Computed values

formula & functional & remark & enthalpy of bond dissociation at 298 K [kJ mol⁻¹] \\
\hline
gas-phase reaction Hf(MeCp)F3 → Hf(MeCp)F2 + F & CCSD(T)//PBE0-D3(BJ) & not checked against measurements & 658.1 \\